First-principles data

Calculations on CsK2ScP2O8 in P-3m1 (-1.2% uniaxial strain parallel to [11-20]) with HSEsol yield a calculated smallest direct gap of 6.461 eV, an energy relative to the unstrained cell of 0.887 meV/atom and a uniaxial stress, positive in tension of -1.635 GPa. Calculations on V4CN3 in P2/m with HSE12 yield a calculated band gap of 0.0 eV. With LDA (VWN), we obtain for Ru in Fm-3m a density of states within about 0.2 eV of the Fermi level of 1.062 states/eV per atom and a mean Fermi velocity of 6.910 10⁵ m/s. Calculations on BaTiTa2O8 in C2/m with PBEsol (remark: doubtful) yield a hole mass (harmonic mean over directions) of 2.479 m_e. Calculations on Cd8S7Se in P3m1 with HSE06 (remark: doubtful: it includes the strain energy of another functional's geometry) yield an energy of formation of -0.7 eV/atom. With HSE06, we obtain for Sc4SnC2Sb in P-6m2 a calculated band gap of 0.0 eV. Calculations on Hf3NbAl2C2 in P3m1 with PET-MAD-S 1.6 (machine-learned potential) yield an energy of formation of -0.8 eV/atom. Calculations on LiFeSn2O6 in R3 with mBJ (remark: not the ground state) yield a net moment of 0.5 μB/atom. With LC-ωPBE, we obtain for KAu in Fm-3m (remark: without LO-TO splitting) a top optical phonon of 95 cm-1. With BEEF-vdW, we obtain for ZnHg3Te4 in Amm2 (remark: without LO-TO splitting) a top optical phonon of 153 cm-1. Calculations on NbPt3 in P63/mmc with SCAN yield a density of states within about 0.2 eV of the Fermi level of 0.632 states/eV per atom. With SevenNet-l3i5 (machine-learned potential), we obtain for InAl4N2P3 in R3m ((10-10) biaxial strain, ε = +1%) (remark: without LO-TO splitting) a top optical phonon of 648 cm-1. Calculations on RhSn2 in Fm-3m with HSE06 yield a density of states within about 0.2 eV of the Fermi level of 0.303 states/eV per atom and a mean Fermi velocity of 10.35 10⁵ m/s. With r2SCAN, we obtain for HgZn3S2Se2 in Pm (+1% uniaxial strain parallel to [100]) a lowest optical phonon at the zone centre (negative if imaginary) of 30.63 cm⁻¹. Calculations on Ag4TeSe in P4mm with HSE06 yield a volume of 29 Å³/atom. With PET-OMAD-S (machine-learned potential), we obtain for RbAgTe in P4/nmm a lowest optical phonon at the zone centre (negative if imaginary) of 16.47 cm⁻¹. Calculations on BaSr2Y4O9 in R3 with r2SCAN yield a highest zone-centre vibration of the computed cell of 640.5 cm⁻¹ and an energy of mixing from Sr3Y4O9 and Ba3Y4O9 in the R3 structure of 2.197 meV/atom. Calculations on V2ZrS5Te in P3m1 with HISS yield a largest spin moment on one atom of 1.426 μB. Calculations on CaMg2Ag2 in I4/mmm with HSE06 yield a volume of 24 Å³/atom. With r2SCAN, we obtain for Mg3ZnS3Te in Pm an energy of formation of -1.3 eV/atom. Calculations on Ga4SeTe5 in R-3m (at the lattice parameters of Sb4SeTe5) with r2SCAN+rVV10 yield a mean distance to the nearest neighbour of 2.826 Å and a mean distance from the Ga site to its 6 nearest neighbours of 2.908 Å. Calculations on YCuOS in P4/nmm with PET-OMat-S (machine-learned potential) yield an elastic constant C44 of 26.71 GPa, a Poisson's ratio (Hill average) of 0.314, a longitudinal speed of sound in a polycrystal of 5.144 km/s, a transverse speed of sound in a polycrystal of 2.678 km/s and an elastic Debye temperature of 359.7 K. With HISS, we obtain for HfTiCN in I41md (at the lattice parameters of HfZrCN) a density of states within about 0.2 eV of the Fermi level of 0.238 states/eV per atom. With LDA, we obtain for Sn4Te4SeS in P2/m a volume of 28 Å³/atom. Calculations on Ca4Pt in P2/m with PBEsol yield a density of 3.344 g/cm³, a mean distance to the nearest neighbour of 2.771 Å, a lattice constant a of 6.468 Å, a lattice constant b of 4.147 Å, a lattice constant c of 6.585 Å and a β of the conventional cell of 92.71 °. Calculations on Nb2IrPt5 in I4/mmm (-1% uniaxial strain parallel to [100]) with optB88-vdW yield a calculated band gap of 0.0 eV. Calculations on B2 CoAl in Pm-3m (sheared by +2.4% between the [110] and [001] axes) with LDA yield a lowest optical phonon at the zone centre (negative if imaginary) of 333.8 cm⁻¹. Calculations on infinite-layer LaNiO2 ((001) biaxial strain, ε = -1.6%) with r2SCAN yield a density of states within about 0.2 eV of the Fermi level of 0.128 states/eV per atom, a spin polarisation near the Fermi level of 55.26 % and a largest spin moment on one atom of 0.892 μB. With Stillinger-Weber (force field), we obtain for CdZn3Te4 in Pmm2 a highest zone-centre vibration of the computed cell of 274.1 cm⁻¹. With HSE06, we obtain for LuInS2 in P63/mmc an energy of formation of -1.5 eV/atom. With optB88-vdW, we obtain for Cd3ZnO4 in Pm a volume of 16 Å³/atom. With PET-OMat-S (machine-learned potential), we obtain for Li2CrOCl5 in Cm a shear modulus (Hill average) of 7.48 GPa, a Young's modulus (Hill average) of 19.62 GPa, a Poisson's ratio (Hill average) of 0.311, a longitudinal speed of sound in a polycrystal of 3.631 km/s, a transverse speed of sound in a polycrystal of 1.903 km/s and an elastic Debye temperature of 222.4 K.